Formula, Symmetry, Functional, Remark, Formation energy [eV/atom]
Mg3Hg2Se5, I-4m2, PET-MAD-S 1.6 (machine-learned potential), -, -0.98
Cs4 S4 Se1 Te1, "Cm, No. 8", N12, doubtful: it includes the strain energy of another functional's geometry, -0.76
Al2 In1 N4 Y1, "I-4, No. 82", MS1, -, -1.05
H1 Sn1 Ti3, "Pm-3m, No. 221", r2SCAN, -, -0.45
As3 Ge4 Li4 P1, "R3m, No. 160", PET-OMat-S (machine-learned potential), -, -0.32
Br1 Ca1 Cl1 O2 Sr2, "I4mm, No. 107", HSE06, doubtful: it includes the strain energy of another functional's geometry, -2.65
Cs6 O1 Te2, "Fm-3m, No. 225", PBEsol, -, -1.09
Sc2GaAl3, Pmm2, PBEsol, -, -0.52
C1 N3 Ru1 W3, "Amm2, No. 38", HSE06, -, 0.05
Cd1 Hg4 Se1 Te4, "R3m, No. 160", PBEsol, -, -0.20
Al1 As5 B1 Ga3, "R3m, No. 160", HSE06, doubtful: it includes the strain energy of another functional's geometry, -0.28
Ag3 Al1, "R-3m, No. 166", HSE06, -, -0.02
L13 Pt3Cu, -, SOGGA, -, -0.11
Al3 As1 In3 Sb5, "P3m1, No. 156", PBEsol, -, -0.10
Ga2 Rh3 Sr1, "P6/mmm, No. 191", r2SCAN, -, -0.70
Al1 Ga3 N2 P2, "Pmm2, No. 25", mBEEF, doubtful: it includes the strain energy of another functional's geometry, -0.43
Na1 P1 Se3, "C2/m, No. 12", SCAN, doubtful: it includes the strain energy of another functional's geometry, -0.50
Sc3Zn2In, P4/mmm, vdW-DF2, doubtful: it includes the strain energy of another functional's geometry, -0.34
Sc2PbSnO6, R-3, BLYP, -, -2.47
Pd2 Ti1 Zn1, "I4/mmm, No. 139", WC, doubtful: it includes the strain energy of another functional's geometry, -0.64
Co3 Mn2 Tl1, "Cmmm, No. 65", PET-OMat-S (machine-learned potential), -, 0.25
Ni3PdAg, C2/c, PET-OMat-S (machine-learned potential), -, 0.15
Au3 P1 S4, "I-42m, No. 121", LDA, doubtful: it includes the strain energy of another functional's geometry, -0.03
Cs1 Na1 O1, "P4/nmm, No. 129", HSE06, -, -1.05
Fr2 I6 In1 Lu1, "Fm-3m, No. 225", r2SCAN, -, -1.58
Cu1 Hf1 Ti1, "P4/mmm, No. 123", HSE06, -, -0.09
N2 Ta1 Ti1, "P321, No. 150", HSE06, -, -1.42
Ga5N4As, Imm2, PET-MAD-S 1.6 (machine-learned potential), -, -0.44
Ga2 Ir1 Ru1 Y1, "I-4m2, No. 119", r2SCAN+SOC, -, -0.65
H1 Mg2 N1, "R-3m, No. 166", r2SCAN, -, -0.68
gallium(II) oxide, "I4/mmm, No. 139", r2SCAN, -, -1.71
Hf2SSe3, C2/m, rVV10, -, -1.38